crystal  case  functional  result
zinc blende AlN co-doped with 16.7% Ga and 16.7% Gd on the cation sites  stress-free, one quasi-random Al32Ga8Gd8N48 cell  r²SCAN+rVV10  average Bader charge of Al 2.48 e; average Bader charge of Gd 1.85 e; average Bader charge of Ga 1.59 e; average Bader charge of N -2.23 e
layered hexagonal (held flat) AlN with Y on 16.7% of the cation sites, with the dopants confined to every second basal plane  stress-free, Al40Y8N48 cell  r²SCAN+rVV10  average Bader charge of Al 2.50 e; average Bader charge of Y 1.96 e; average Bader charge of N -2.41 e
Hf₀.₅Zr₀.₅O₂:Al (Pca2₁, 12.5% cation-site substitution, 3.12% of O sites vacant for charge balance)  clamped to the polar phase's (001) plane at -2% biaxial strain, in its own lowest orientation, one quasi-random Hf14Zr14Al4O62 cell  r²SCAN+rVV10  average Bader charge of Al 2.59 e; average Bader charge of Hf 2.72 e; average Bader charge of Zr 2.68 e; average Bader charge of O -1.39 e
layered hexagonal phase of Al₀.₇₅Sc₀.₂₅N containing magnesium at 4.17% and zirconium at 4.17% of the cation sites, constrained to stay flat  stress-free, one quasi-random Al32Sc12Zr2Mg2N48 cell  r²SCAN+rVV10  average Bader charge of Al 2.51 e; average Bader charge of Zr 2.32 e; average Bader charge of Sc 1.88 e; average Bader charge of Mg 1.70 e; average Bader charge of N -2.31 e
AlN in the NaCl (B1) structure containing 4.17% boron and 4.17% lutetium on the metal sites  stress-free, one quasi-random Al44B2Lu2N48 cell  r²SCAN+rVV10  average Bader charge of Al 2.54 e; average Bader charge of Lu 1.95 e; average Bader charge of B 2.26 e; average Bader charge of N -2.50 e
zinc blende Al₀.₇₅Sc₀.₂₅N co-doped with 4.17% Zn and 4.17% Zr on the cation sites  stress-free, one quasi-random Al32Sc12Zr2Zn2N48 cell  r²SCAN+rVV10  average Bader charge of Al 2.48 e; average Bader charge of Sc 1.86 e; average Bader charge of Zn 1.05 e; average Bader charge of Zr 2.27 e; average Bader charge of N -2.26 e